Computed values

DFT-PBEsol run on B1 YSb, substitutional S impurity at the Sb site (SSb), substituted fraction x = 1/16 finished: lattice constant a = 6.086 Å, mean distance from the doped site to its 6 nearest neighbours = 2.960 Å, change in volume per atom = -1.662 %
DFT-PBEsol run on ordered FeSe0.5Te0.5 (11-20) (P-6m2), d_slab = 3.9 Å finished: density of states within about 0.2 eV of the Fermi level = 1.436 states/eV per atom, spin polarisation near the Fermi level = -47.58 %, largest spin moment on one atom = 1.369 μB
DFT-PBE run on InBP2 (P3m1) finished: energy of formation = 0.16 eV/atom
DFT-PBE run on S1 Se3 Sn1 Ti1, substitutional Cl impurity at the S site (ClS) in a sheet, substituted fraction x = 1/6 finished: lattice constant a = 3.664 Å, lattice constant b = 6.626 Å, height between the outermost atoms = 3.162 Å, mean distance from the doped site to its 2 nearest neighbours = 2.656 Å, change in area per atom = 1.567 %
DFT-r2SCAN run on Pt3Zn3Al2 (Pm), neutral Zn vacancy (next to 3 Al, 6 Pt and 4 Zn), 32-atom cell, from the pure elements finished: defect formation energy = 0.91 eV
rVV10 run on Cl4 Mn1 Zn1 (C2/m), nanosheet, layer count 2 finished: ionization energy = 6.41 eV
DFT-PBE run on L10 NiCu (P4/mmm), (110) surface, 7.0 Å film (remark: doubtful) finished: density of states within about 0.2 eV of the Fermi level = 1.422 states/eV per atom
vdW-DF-cx run on Ge1 Ru2 Zn1 (P4/mmm) (remark: doubtful: it includes the strain energy of another functional's geometry) finished: energy of formation = -0.09 eV/atom
DFT-PBE run on RuNi3Si8 (Cmmm), neutral Si vacancy (next to 2 Ni, 2 Ru and 6 Si), 24-atom cell, from the pure elements finished: defect formation energy = 1.14 eV
revPBE run on ScTaO4 (I-4m2), N substituting for O (next to 1 Sc and 2 Ta), 1 in 20 finished: calculated widest gap near the Fermi level = 1.383 eV, calculated gap between filled and empty levels = 0.698 eV
DFT-PBE run on Al1 N1, substitutional Ge impurity at the Al site (GeAl) in a sheet, substituted fraction x = 1/16 (remark: doubtful: it includes the strain energy of another functional's geometry) finished: substitution energy = 3.44 eV
PBE+D3(BJ) run on Hf2 S5 Se1 Zr1 (Cm), nanosheet, 1-layer finished: electron affinity = 5.15 eV
DFT-PBEsol run on Fe2Co3Ni3 (P-4m2) finished: density of states within about 0.4 eV of the Fermi level = 0.847 states/eV per atom, spin polarisation near the Fermi level = -50.45 %, largest spin moment on one atom = 2.723 μB
DFT-r2SCAN run on Ga3AlP4 (P-4m2), C substituting for P (next to 4 Ga), 1 in 16 finished: lattice constant a = 3.812 Å, lattice constant c = 10.86 Å, mean distance from the doped site to its 4 nearest neighbours = 2.030 Å, change in volume per atom = -2.981 %
DFT (LDA) run on zinc-blende CdSe (110) (F-43m), d_slab = 4.3 Å finished: surface energy = 0.42 J/m2
DFT-r2SCAN run on Au3 Cu1 Sn4 (100) (C2/m), d_slab = 16.1 Å (remark: doubtful) finished: density of states within about 0.2 eV of the Fermi level = 0.421 states/eV per atom
PBE+D3(BJ) run on AuMg, (110) film, about 9 Å thick finished: density of states within about 0.2 eV of the Fermi level = 0.326 states/eV per atom
DFT-HSE06 run on AlGaAs2 (Cm), Hg substituting for Ga (site 3 of 3), 1 in 9 finished: calculated widest gap near the Fermi level = 1.227 eV, calculated gap between filled and empty levels = 0.000 eV, largest spin moment on one atom = 0.100 μB
r²SCAN+rVV10 run on Co1 Ni1 O6 Ti2 (R3) (remark: not the ground state) finished: largest spin moment on one atom = 2.515 μB
PET-OMat-S (machine-learned potential) run on ordered Mg0.5Cd0.5S0.5Se0.5 (P3m1) finished: energy of formation = -0.97 eV/atom
DFT-PBEsol run on Hf3 O8 Sn1 (P3m1) finished: volume = 29.5 Å³/atom
rev-vdW-DF2 run on Mo2 W1 (010) (Fmmm), d_slab = 11.1 Å finished: calculated band gap = 0.00 eV
HSE06@PBE run on MgSiO3 (R3c) finished: calculated smallest direct gap = 7.071 eV; vs lab value: MgSiO3 (enstatite, Pbca): band gap = 8.8 eV (300 K, normal-incidence specular reflectance)
DFT (LDA) run on GaAl3As3Sb (Cm), (010) surface, 6.1 Å film finished: surface energy = 0.85 J/m2
DFT (LDA) run on ordered Sn0.5Ge0.5Se (P2_1/m), nanosheet, layer count 3 (remark: doubtful) finished: ionization energy = 4.53 eV
DFT-PBE run on Ca2 Cl2 Cu1 O2 (100) (I4/mmm), d_slab = 9.6 Å finished: density of states within about 0.2 eV of the Fermi level = 0.226 states/eV per atom
PET-OMAD-S (machine-learned potential) run on ordered In0.6Ga0.4P (100) (I-4m2), d_slab = 6.1 Å finished: surface energy = 0.78 J/m2
DFT-r2SCAN run on ε-Ti2N (P4_2/mnm) finished: density of states within about 0.2 eV of the Fermi level = 0.464 states/eV per atom
DFT-PBE run on Hf1 N3 Ti2 (10-10) (P-3m1), d_slab = 5.4 Å finished: mean distance to the nearest neighbour = 1.958 Å, distance between the film's outermost nuclei = 4.178 Å, shortest distance between two atoms = 1.917 Å
DFT-PBE run on ordered GaSe0.625S0.375, nanosheet finished: energy of formation = -0.62 eV/atom
PET-OMat-S (machine-learned potential) run on Al1 As6 Ga5 (R3), neutral antisite Al on the As sublattice (AlAs) (site 3 of 4), supercell size: 48 atoms, reference: pure elements finished: defect formation energy = 2.50 eV
DFT-PBEsol run on monoclinic WO3 (P2_1/c), neutral vacant W site (VW) (site 1 of 2), supercell size: 32 atoms finished: calculated widest gap near the Fermi level = 0.702 eV, calculated gap between filled and empty levels = 0.451 eV; vs lab value: WO3 (P21/c): band gap = 2.7 eV (n-type)